DFT results

Formula  Symmetry  System  Method  Remark  Result
WMo₃  P2/m  -  PBEsol  -  shortest bond length from W to its first coordination sphere 2.715 Å; maximum first-shell bond length around tungsten 2.720 Å
Co2Mn  I4/mcm  -  PET-OMat-S (machine-learned potential)  without LO-TO splitting  maximum zone-center phonon frequency (no LO-TO splitting) 333 1/cm
GeSi₃  P2/m  +2.4% (001) biaxial strain, out-of-plane dimension fixed  GFN1-xTB (tight binding)  doubtful: the gap is so narrow that the bands may be crossed or inverted  calculated minimum direct band gap 0.446 eV
In₂O  Pn-3m  -  PBEsol  -  volume per atom 21.2 Å³ per atom
anatase-type ZrO₂  -  -  PET-OMat-S (machine-learned potential)  -  Debye temperature from elastic constants 419.6 K
Sr₄GeBr₄  P-43m  -  PBEsol  -  E_form -1.50 eV per atom
Ti4C3N  Pm-3m  +3% uniaxial strain along [001]  LDA  -  density of electronic states g(E) within roughly 0.2 eV on either side of the Fermi level 0.221 states/eV per atom; strain energy 13.51 meV atom⁻¹; σ (uniaxial, tension positive) 14.53 GPa
Li₃LaPBi  P3m1  -  PBE  -  Hill-averaged shear modulus GH 29.53 GPa; VRH-averaged elastic modulus E 72.58 GPa; C11 93.39 GPa; C12 18.08 GPa; C13 21.11 GPa
TiSn₃Te₈  R-3m  -  SevenNet-0 (machine-learned potential)  -  E_form -0.33 eV per atom
Sn₂SSe  C2/m  keeping the Ge₂SSe lattice  PW91  -  calculated bandgap 0.00 eV
Re₂S₃Se  P3m1  keeping the W₂S₃Se lattice  PBE  -  total magnetic moment per atom 0.03 μB per atom
Nb₂SSe₃  -  isolated sheet, keeping the Re₂SSe₃ lattice  r²SCAN  doubtful  vacuum work function 5.45 eV